Computed values

Within r2SCAN+rVV10, a surface Mo atom (bonded to O and 10 Mo, and to F of the adsorbate; 1.1 Å below the adsorbate-free surface's top heavy atom) beside intact adsorbed HfF4 on half-monolayer (2×1) phase of O in triply coordinated sites on Mo(110) (coverage = 0.89/nm2) is found to have a molybdenum–oxygen bond length of 2.15 angstrom, a minimum bond distance r<sub>min</sub>(Mo–Mo) of 2.54 angstrom, a d<sub>max</sub>(Mo–Mo) of 3.26 angstrom and a Mo–F(ads) bond length of 2.29 angstrom.